DFT results

LuInI6 (C2) / r2SCAN+D3(BJ) / volume: 40.8 Å³ per atom
LiGaSi2O6 (C2/c), Ge substituting for Si, 1 in 8 / AM05 (remark: doubtful: it includes the strain energy of another functional's geometry) / substitution energy: 3.92 eV
NbRhSb (#216), (110) slab, 6.5 Å film / HSE / density of states within about 0.2 eV of the Fermi level: 0.202 states/eV per atom / spin polarisation near the Fermi level: -79.65 % / largest spin moment on one atom: 0.252 μB
Ba2Au3Zn4Sn (P-4m2), neutral Zn vacancy (site 3 of 3), 30-atom cell / HSE / density of states within about 0.4 eV of the Fermi level: 0.429 states/eV per atom